Simulation summary

tetragonal Sc-Zr-Ru-Co compound ScZrRuCo(110) surface [#99], slab thickness = 4.5 Å by HSE06 → magnetic moment per atom 0.51 Bohr magnetons per atom
tetragonal Mo-Ir-Co compound MoIr$_2$Co(100) surface [#139], slab thickness = 7.6 Å by vdW-DF-cx → magnetic moment per atom 0.28 Bohr magnetons per atom
NdCo2B2 (100) [I4/mmm, #139], thickness t = 3.5 Å by PBEsol+SOC → magnetic moment per atom 0.97 Bohr magnetons per atom
TiCl3 [C2/c] by OFR2 → magnetic moment per atom 0.25 Bohr magnetons per atom